DFT results

monoclinic In6Al5GeP10Sb2 in Cm, no. 8 (dopants close together) was studied in r2SCAN, where its d_min(Ge–Ge) equals 3.862 Å.
Within r2SCAN+rVV10, the (010) surface of Ca3Al2Si2 in Immm (4.5 Å film) is found to have a D(E) averaged from about 0.2 eV below to about 0.2 eV above EF of 0.831 states/eV per atom.
Within MS-PBEl, the tetragonal Ba4AsP (101) surface in P4/mmm, no. 123 (d_slab = 17.6 Å) is found to have a computed band-gap energy of 0.00 eV.
Within r2SCAN, neutral platinum on the iridium site in tetragonal ZrIr2Pt in P4/mmm, no. 123 (32-atom supercell, elemental reference states) is found to have an energy of formation of -0.40 eV.
Within LDA, the L21 TiFe2Ga (110) surface (d_slab = 4.1 Å) (remark: doubtful) is found to have a spin polarization around the Fermi energy of -54.88 %.
The (0001) surface of Ta2W5 in R-3m (6.4 Å film) was studied in r2SCAN, where its D(E) averaged from about 0.2 eV below to about 0.2 eV above EF equals 0.940 states/eV per atom.
Within HISS, the trigonal CsYMnBr6 (11-20) surface in P312, no. 149 (d_slab = 10.5 Å) is found to have a computed band-gap energy of 5.24 eV.
monoclinic CaLaAgTe3 in P2_1/m, no. 11 was studied in HSE06, where its computed band-gap energy equals 1.19 eV.
Within HSE06, monoclinic Zr3MnIn6 in Pm, no. 6 is found to have a volume of 21.8 Å³ per atom.
orthorhombic Mo3Ag in Cmmm, no. 65 was studied in r2SCAN, where its computed band-gap energy equals 0.00 eV.
the tetragonal RhPt4Al5 (101) surface in P4/m, no. 83 (d_slab = 11.3 Å) was studied in r2SCAN, where its surface energy per unit area equals 1.63 J/m².
Within r2SCAN, the tetragonal Ag4Cu (110) surface in P4/mmm, no. 123 (d_slab = 8.0 Å) (remark: doubtful) is found to have a D(E) averaged from about 0.2 eV below to about 0.2 eV above EF of 0.258 states/eV per atom.
monoclinic As2Te2S in C2/m, no. 12 was studied in HSE06+D3, where its computed band-gap energy equals 0.37 eV.
A neutral missing magnesium atom (next to 12 Mg) in hexagonal CaMg14Hf in P-6m2, no. 187 (32-atom supercell, elemental reference states) was studied in HSE06 (remark: doubtful: it includes the strain energy of another functional's geometry), where its energy of formation equals 0.81 eV.
A neutral missing zinc atom in trigonal Hf3AuCu2Zn3 in P31m, no. 157 (27-atom supercell, elemental reference states) was studied in r2SCAN+D3(BJ), where its energy of formation equals 2.23 eV.
Within PET-MAD-S 1.6 (machine-learned potential), orthorhombic CaScHf2N4 in Imma, no. 74 is found to have a formation energy per atom of -1.95 eV/atom.